[HSE06] beta-carborundum, Cu_Si, energetically preferred configuration in each charge state (remark: the spin is unsure; not checked against measurements): ε(0/-1) − E_VBM at ΔV/V = -1.5% (hydrostatic) = 1.388 eV, ε(0/-1) − E_VBM at ΔV/V = +1.5% (hydrostatic) = 1.367 eV, charge transition level ε(0/-1) relative to the VBM at -2% biaxial strain in the (001) plane, most favorable defect orientation = 1.168 eV, charge transition level ε(0/-1) relative to the VBM at +2% biaxial strain in the (001) plane, most favorable defect orientation = 1.136 eV, (0/-1) charge transition level above the VBM at -1% strain under uniaxial stress along [110], most favorable defect orientation = 1.283 eV
[HSE06 ΔSCF on r2SCAN+rVV10 geometries] clean amorphous InGaZnO4 surface, C atom (bonded to 3 C and Ru; one of 2 alike) of intact adsorbed Ru(EtCp)2, at a coverage of 0.86/nm² (remark: its lab check passed, but had no case like this; one small patch, and a learned potential made the glass; a bond of the surface opens): C 1s binding energy (referenced to the vacuum level of the adsorbate-free surface, calibrated to one measured line) = 291.50 eV
[HSE06] m-hafnium(IV) oxide, N_O, charge 0, spin 1/2, on the O site with 3 Hf at a mean 2.08 Å, about C1 symmetry, nucleus: Hf with 6 O at 2.04 to 2.23 Å and 1 N at 2.10 Å, 2.1 Å from the atom with the most spin (remark: this charge is never the stable one; the isotropic part lacks core polarization): ¹⁷⁷Hf A-tensor eigenvalue of smallest magnitude = -22.3 MHz, ¹⁷⁷Hf A-tensor eigenvalue of intermediate magnitude = -24.1 MHz, largest-magnitude principal value of the ¹⁷⁷Hf hyperfine tensor = -25.8 MHz
[r2SCAN+rVV10] a single Mo adatom on W(110) under 3% of biaxial compression: distance to the closest W atom at the transition state for the easiest surface hop = 2.39 Å, zTS − z_top(clean) for the lowest-barrier hop = 1.92 Å, Bader charge in the transition state (TS) of the easiest hop = 0.01 e, absolute Hirshfeld spin moment of the adatom at the saddle point of the easiest hop = 0.00 μB
[r2SCAN] elemental rhodium (Rh) (Fm-3m), free-standing (111) slab, 0.66 nm thick,, 3 atomic layers thick, [10-1] transport at 300 K, states projected onto atom-centered spheres: layer-resolved ballistic conductance fraction (layer 1 from the top) = 32.8 %, layer-resolved ballistic conductance fraction (layer 2 from the top) = 34.3 %
[ωB97M-V//ωB97X-D3(BJ)] electron-induced dipolar dissociation of gaseous FeCl(CO)2 into Cl⁻ and Fe(CO)2⁺ (remark: not checked against measurements; a ground state's spin is unsure): thermodynamic threshold energy at 0 K = 6.98 eV
[RPBE] the Σ55 (756)[11-2] symmetric tilt grain boundary in fcc Ir (remark: the same calculation in r2SCAN missed its lab check): EGB = 1.410 J/m^2
[r2SCAN] substitutional nitrogen impurity (N_O) in amorphous In-Ga-Zn-O of composition In:Ga:Zn = 5:1:6, on a threefold O site with Zn (1.90, 1.93 Å) and In (2.09 Å) neighbors in the defect-free host, Fermi energy at the conduction band edge, with respect to ½N2 and ½O2 (remark: a learned potential made the glass; not checked against measurements, and a related check on crystals missed; a single hole may be bound too weakly; one site in one model): E^f (q = 0) = 4.50 eV
[r2SCAN+rVV10] lone Si ad-atom directly on GaN(10-10), with no layer in between (remark: not checked against measurements; one such structure, met by chance): atomic adsorption energy with respect to the isolated atom, once incorporated into or reconstructing the surface = -5.109 eV
[transition-state theory on HSE06-D3(BJ)//r2SCAN+rVV10] amorphous TiO2 with 4.1 OH per nm², reaction [C4H9O3P]H* + Ru(EtCp)2 → [C4H9O3P]Ru(EtCp)* + EtCpH (Ru(EtCp)2 = bis(ethylcyclopentadienyl)ruthenium) at a full inhibitor layer of butylphosphonic acid (bound by BuPO3H2 + OH* → PC4H10O3* + H2O; 3.4 per nm²), 1.46 nm² cell, gas at 10 Pa (remark: not checked against measurements; one patch of a glass that a learned potential made; with estimated vibrations): log10 of the net rate per site in s⁻¹ at 150 °C, ignoring competing reactions = -26.5, log10 of the net rate per site in s⁻¹ at 250 °C, ignoring competing reactions = -21.8, log10 of the net rate per site in s⁻¹ at 350 °C, ignoring competing reactions = -18.5
[scalar-relativistic ωB97M-V] an isolated pair of neutral Ca and Zr atoms, lowest electronic state found, relative to the separate atoms (remark: not checked against measurements): potential energy of interaction with the atoms 0.6 Å apart = 830.7 eV, potential energy of interaction with the atoms 0.7 Å apart = 511.0 eV, potential energy of interaction with the atoms 0.8 Å apart = 321.0 eV, potential energy of interaction with the atoms 0.9 Å apart = 202.3 eV, potential energy of interaction with the atoms 1 Å apart = 131.9 eV, potential energy of interaction with the atoms 1.1 Å apart = 87.36 eV
[HSE06 on r2SCAN+rVV10 geometries] Y- and Nb-codoped o-ZrO2 (Pca2₁), Y at 6.25% and Nb at 6.25% of the cation sublattice, (001)-oriented film at -2% epitaxial strain, biaxial, one Zr28Y2Nb2O64 special quasirandom structure, uniform switching through the t-phase (remark: not checked against measurements): switching barrier Eb = 32.1 meV per formula unit